amorphous InGaZnO4 with 6.9 OH per nm², band of the antisymmetric Si-Cl stretch of Cl bonded to Si (2 modes per cell) at the reacting site after the step O-H* + O-Si(SiCl3)Cl2* → (O)2Si(SiCl3)Cl* + HCl (earlier: Si2Cl6 binds at O-H and loses Cl as HCl; SiCl3 = trichlorosilyl), 1.2 nm² cell by r²SCAN+rVV10 (remark: not checked against measurements; one small patch, and a learned potential made the glass; the product may have lower forms) → IR band intensity per simulation cell (electric field along the surface normal) 69 km/mol
hydroxylated α-Al2O3(0001), with 15.3 bridging OH per nm², Al atom (in C3H7AlO; bonded to O, and to 3 O of the surface) of the adsorbed product of the step O-H* + O-AlMe(OiPr)* → (O)2Al(OiPr)* + CH4 (earlier: AlMe2(OiPr) monomer binds at O-H and loses Me as CH4), coverage 0.73 per nm² by r²SCAN ΔSCF on r²SCAN+rVV10 geometries (remark: its lab check passed, but had no case like this; the product may have lower forms) → ΔBE(Al 2p3/2) vs. the substrate peak -0.18 eV, initial-state contribution to the substrate-referenced aluminum 2p3/2 binding-energy shift -0.61 eV
InGaZnO4 in the R3m structure with 11.1% La occupancy of the Zn positions (dopant density 1.4×10²¹ cm⁻³), periodically doped crystal, Ga and Zn segregated by layer, neutral dopants, cell held at the pristine r2SCAN size and shape, no spin-orbit interaction by TASK on r²SCAN geometries (remark: the same calculation in HSE06 missed its lab check) → m_opt,∥c (undoped host, RBA, matched electron concentration) 0.557 m_0, optical effective mass for E ⊥ c (pure host, rigid bands, equal electron count) 0.444 m_0
InF3(01-12), ligand transfer F* + HI → I* + HF, which hands I to a top In atom (originally bonded to 6 F), 1.17 nm² cell by HSE06-D3(BJ)//r²SCAN+rVV10 (remark: r2SCAN+rVV10 missed its lab check on barriers; a more strongly bound state lies off this path) → maximum energy climb along the path through desorption, from any state to a later one 0.41 eV
amorphous 1:3:6 indium-gallium-zinc oxide, O atom (bonded to 1 In, 1 Ga and 1 Zn; 3.36 Å from the defect) at an O vacancy (charge +2; the missing O was bonded to 2 Ga and 1 Zn; nearest metals Ga at 1.6 Å, Ga at 2.0 Å, Zn at 2.4 Å, Ga at 3.3 Å and Zn at 3.3 Å) by DFT-r2SCAN (remark: such values missed their lab check; a learned potential made the glass; includes a lasting rearrangement of the glass) → nuclear quadrupole coupling constant C_Q of ¹⁷O 4.05 MHz, quadrupole asymmetry parameter η 0.17
amorphous Ga-Zn oxide (Ga:Zn = 2:1), Ga atom (bonded to 4 O at 1.83 to 1.86 Å), defect-free, quenched sample 4 by LAK on r²SCAN geometries (remark: such values missed their lab check; a learned potential made the glass) → C_Q (e²qQ/h) of ⁷¹Ga -12.5 MHz
MgO in Fm-3m, Ge on Mg's site, net spin 1 μB at charge +1 and 0 μB at charge 0 by DFT-r2SCAN (remark: one charge is never the lowest (negative U); such values missed their lab check) → PL band width W(0 K) for electron capture by the +1 state 0.80 eV, PL FWHM (0 K, hole capture, initial charge 0) 0.73 eV
SiH2Cl/IrSi(011) (b < a < c setting, Si-terminated) with 7.6 Si/nm² preadsorbed, supercell area of 1.57 nm² by RPBE//rev-vdW-DF2 (remark: the same calculation in rev-vdW-DF2 missed its lab check on clean surfaces) → reaction energy to form it from the gases SiH4, HCl and H2 -1.06 eV, E_ads − E_ads(clean surface), positive if weaker 0.59 eV
dimerized Si0.5Ge0.5(100)-(2×1) with all dimer atoms singly capped by hydrogen, etch step (*Ge)(*Si)(*SiH)GeH + H2O(g) → (*Ge)(*Si)GeH(OH) + *SiH2 (H2O breaking the Ge-Si dimer bond), initial Ge coordination: H 1.54, Si 2.40, Si 2.46, Ge 2.44 Å, 2.46 Å bond broken, cell area 1.22 nm² by HSE06-D3(BJ)//r²SCAN+rVV10 (remark: not checked against measurements; one random arrangement of the alloy) → E_ads of the reactant (negative if bound) -0.23 eV, reaction energy from separated reactants to product 0.02 eV
rutile GeO2 in P42/mnm, no. 136, Cu substitutional on Ge, charge -2, spin 1/2, about C2h symmetry, nucleus: O with 2 Ge at 1.79 Å and 1 Cu at 2.05 Å, 2.05 Å from the atom with the most spin, mean of 2 alike by r²SCAN on HSE06 geometries → eQV_zz/h at the ¹⁷O nucleus 6.94 MHz, ∫(ρ↑ − ρ↓) dV over the atom's Voronoi cell 0.008 electrons
HfSSe/SnS2 van der Waals bilayer sliding from AbC AbC to AbC BcA stacking, upper HfSSe layer with S facing SnS2, Se facing vacuum and Hf in between, atomic planes listed from the bottom, A/B/C for anions, layers strained to share one in-plane unit cell by DFT (LDA) (remark: not checked against measurements) → peak shear stress τ_max, sliding from the AbC AbC stacking 484 MPa
a-In-Ga-O (cation ratio In:Ga = 2:1), O atom (bonded to 3 In and 1 Ga at 1.93 to 2.49 Å), pristine structure from quench run 4 by r²SCAN with semicore states (remark: such values missed their lab check; a learned potential made the glass; the sign means little, as η is near 1) → nuclear quadrupole coupling constant C_Q of ¹⁷O 3.85 MHz
a-Ga-Zn-O (cation ratio Ga:Zn = 1:2), O atom (neighbours Ga at 1.82 Å (which has 4 O), Ga at 1.84 Å (4 O), Zn at 1.96 Å (3 O); 2.49 Å from the defect) at an O vacancy with one H 2.9 Å away (charge 0; as H on metal; the missing O was bonded to 1 Ga and 3 Zn; the metals nearest to the vacant site are Zn at 1.7 Å, Zn at 1.9 Å, Ga at 3.4 Å, Zn at 3.4 Å and Ga at 3.6 Å) by LAK on r²SCAN geometries (remark: not checked against measurements; a learned potential made the glass; this form is never the stable one in HSE06) → isotropic ¹⁷O hyperfine constant a_iso -50.9 MHz, ¹⁷O hyperfine principal value (smallest in magnitude) -45.1 MHz, ¹⁷O hyperfine principal value (intermediate in magnitude) -45.4 MHz, largest-magnitude principal component of the oxygen-17 hyperfine interaction -62.2 MHz
baddeleyite-type HfO2, Hg substitutional on Hf, charge -1, spin 1/2, about C1 symmetry, nucleus: Hf with 7 O at 2.05 to 2.26 Å, 2.08 Å from the atom with the most spin by DFT-HSE06 → ∫(ρ↑ − ρ↓) dV over the atom's Voronoi cell -0.005 electrons, integrated d spin density inside the atomic PAW sphere -0.005 electrons
the gas-phase dissociation TaF4(NiPr2)⁻ → TaF3(NiPr2)⁻ (rearranged) + F by ωB97M-V//ωB97X-D3(BJ) (remark: not checked against measurements) → dissociation energy at 0 K 5.70 eV
gas-phase reaction WClF5 + HCl → WCl2F4 + HF by ωB97X-D3(BJ) → singlet TS entropy relative to isolated reactants (T = 298 K, p = 1 bar) -140.5 J/(mol K), ΔZPE‡ (singlet, relative to separated reactants) 1.9 kJ/mol
interstitial O near the a-HfO2/a-InGaZnO4 interface, 6.1 Å into the amorphous InGaZnO4 from interface 1, bonded to 1 In + 1 O + 1 Zn at charge 0, bonded to 3 Ga + 1 In at charge -2 by DFT-HSE06 (remark: one site in one model; a metastable level; this method missed its lab check; includes rebonding) → vertical CTL (-1 → -2) referenced to the VBM of a-InGaZnO4 3.33 eV, Franck-Condon shift in the final state of the -1 → -2 charge transition 2.27 eV, ΔQ (-1/-2) 9.4 amu^½ Å
bare Cu2O(111), Cl atom (in Cl4Si2; bonded to Si, and to Cu of the surface) of reacted Si2Cl6 (split into Cl4Si2 (on Cu and O) and 2 × Cl (on Cu)), coverage 0.81 per nm² by HSE06 ΔSCF on r²SCAN+rVV10 geometries (remark: its lab check passed, but had no case like this; another termination may be more stable; the surface is metastable, as it has a lower form; other products may be lower) → Cl 2p3/2 core-level binding energy (CLBE, from the surface's pre-adsorption vacuum level, aligned to one measured peak) 205.08 eV
a-In-Zn-O (cation ratio In:Zn = 1:2), O atom (bonded to 2 In and 2 Zn; 3.55 Å from the defect) at an O vacancy holding two H (charge +2; as one H on metal and a hydroxyl; the missing O was bonded to 1 In and 3 Zn; nearest metals Zn at 1.7 Å, In at 1.9 Å, Zn at 2.2 Å, Zn at 2.7 Å and In at 3.3 Å) by HSE06 on r²SCAN geometries (remark: such values missed their lab check; a learned potential made the glass) → nuclear quadrupole coupling constant C_Q of ¹⁷O 3.13 MHz
HfZrO4 in Pc, Sr on Hf's site, polar orthorhombic phase, Hf and Zr in alternate (001) planes, charge -1, spin 1/2, about C1 symmetry, nucleus: Zr with 7 O at 2.03 to 2.29 Å, 4.01 Å from the atom with the most spin by r²SCAN on HSE06 geometries (remark: this charge is never the stable one) → ⁹¹Zr nuclear quadrupole coupling constant (NQCC) 23.2 MHz, ∫(ρ↑ − ρ↓) dV over the atom's Voronoi cell 0.009 electrons
near-interface V_C at the polar faces of 4H-SiC under nitrided SiO2, 6.4 Å into the 4H-SiC from interface 1, the Si face, (0001), of 4H-SiC against nitrided SiO2, at a site bonded to 4 Si by DFT-HSE06 (remark: one site in one model; this method missed its lab check) → E(+2/+1) − E_V in terms of the 4H-SiC valence band edge 1.44 eV, energy of the 4H-SiC CBM above the +2/+1 transition level 1.69 eV, +2/+1 CTL referenced to the VBM of amorphous SiO2 3.93 eV, conduction band minimum of amorphous SiO2 minus the (+2/+1) charge transition level 3.55 eV, E(+1/0) − E_V in terms of the 4H-SiC valence band edge 1.51 eV, energy of the 4H-SiC CBM above the +1/0 transition level 1.63 eV
Co in Fm-3m, H-O pair (interstitial H and interstitial O), 108-site supercell by PBEsol on rescaled r²SCAN geometries (remark: not checked against measurements) → binding energy (most stable structure identified, positive for attraction and negative for repulsion) -0.010 eV
4H-SiC in P63mc, Au on C's site, 4H polytype, hexagonal (h) C site, charge +1 by r²SCAN + T-matrix (remark: not checked against measurements; the defect's scattering is probably a little low; a charged defect's resonance can depend on the cell's size) → lowest resonance frequency of phonon scattering from scattering phase shifts, sharp and broad resonances alike 1.4 THz
amorphous Ga-Zn oxide (Ga:Zn = 1:5), O atom (neighbours Zn at 1.88 Å (which has 4 O), Zn at 1.90 Å (4 O), Ga at 1.98 Å (5 O)), defect-free, quenched sample 6, 1 eV broadening, energy scale calibrated to ZnO's measured peak by r²SCAN with a full core hole (remark: not checked against measurements; a learned potential made the glass) → cross section at the 1st of 4 maxima in the O K-edge NEXAFS spectrum 0.81 Mb, peak absorption cross section at the oxygen K edge (2nd peak out of 4) 1.02 Mb, σ_abs at the 3rd of 4 O K-edge peaks 0.38 Mb, O K-edge XAS peak cross-section (peak 4 of 4) 0.39 Mb
the aqueous cleavage of the In-O bond of In(OH)2(H2O)-OIn(OH)2(H2O) (a cluster model of In2O3) by H3PO4, 3 further explicit waters, etchant at 1 mol/L, a path on which the metal first binds the new group by ωB97M-V/C-PCM//B3LYP-D4 (remark: this method missed its lab check; includes the metal's uptake of water; the metal may hold too few waters; forms with a further bridge, which can be much lower, were left out) → ΔG_PC relative to isolated reactants (T = 25 °C) -100.3 kJ/mol
H interstitial in amorphous In-W-Zn-O (In:W:Zn = 3:1:2), sample mean by HSE06 (relaxed in HSE06) (remark: a learned potential made the glass; not checked against measurements; the RPA puts such levels lower in energy; single trapped electrons weren't searched, and may be lower in hybrids) → (+1/-1) transition level below the conduction band minimum (most stable site for each charge state, hydride only for charge -1) -0.32 eV, trap depth below E_C of the (+1/-1) level, with the energetically preferred site taken for each charge 0.15 eV
normal spinel Al2MgO4, Ti interstitial by r²SCAN with HSE06 band edges (remark: a lower state may be missing; a further charge may be stable) → highest stable charge state 4 e, lowest stable defect charge state 0.00 e
aqueous conversion of [Ti(C2H8O7P2)(OH)2(H2O)2]²⁺ (octahedral, singlet, ligand bound by 2 phosphoryl O, protonated at alcohol O and phosphoryl O ×4) to [Ti(C2H7O7P2)(OH)(H2O)3]²⁺ (octahedral, singlet, ligand bound by 2 phosphoryl O, protonated at alcohol O and phosphoryl O ×3), balanced by liquid water; ligand, in any protonation state: 1-hydroxyethane-1,1-diphosphonate by r²SCAN-D4/SMD//B3LYP-D4 with no outer waters (remark: not checked against measurements) → standard Gibbs free energy change at 25 °C -10.9 kJ/mol
dissociation step *CHCHCCHC → *CHCHCCH + *C on the Al-terminated (100) facet of NiAl by rev-vdW-DF2 → length of the breaking C-C bond at the TS 2.17 Å, transition-state imaginary-mode wavenumber with immobile slab atoms, sign dropped 80 cm^-1, net charge on the adsorbate at the saddle point (Bader partitioning) -5.04 e, ΔZPE‡ (forward) -0.07 eV
gas-phase reaction MoH2Cp2 + SiH(NH2)3 → MoH3Cp + Si(NH2)3(cyclo[CHCHCHCHCH]), second reactant: a molecular model of a hydride on nitride; surface modeled: silicon nitride by ωB97M-V//ωB97X-D3(BJ) (remark: another of the model's groups binds in the highest saddle, which may lie too low) → quantum tunnelling correction factor at 100 °C from the Eckart model for the singlet pathway's highest transition state 1, quantum tunnelling correction factor at 200 °C from the Eckart model for the singlet pathway's highest transition state 1, quantum tunnelling correction factor at 300 °C from the Eckart model for the singlet pathway's highest transition state 1, quantum tunnelling correction factor at 400 °C from the Eckart model for the singlet pathway's highest transition state 1
rock-salt PbS, Rh substitutional on Pb by DD-RSH-CAM (remark: this method missed its lab check) → highest stable charge state 1 e
wurtzite ZnO in P63mc, Co on Zn's site, charge +1, 4 unpaired electrons, no free-carrier scattering, 1e20 defects/cm³ by HSE06 (partly with r²SCAN force constants) + T-matrix and Boltzmann transport (remark: the same calculation in r2SCAN missed its lab check on dopants that give free carriers; the defect's scattering is probably a little low; leaves out scattering by the defect's spin or reorientation; the change in the bonds probably reaches beyond the atoms calculated; the longest shear waves are probably too slow) → average inverse relaxation time for phonon-defect scattering at 0.5 THz (force-constant change ΔK only) 0.0075 ns⁻¹, average inverse relaxation time for phonon-defect scattering at 1 THz (force-constant change ΔK only) 0.092 ns⁻¹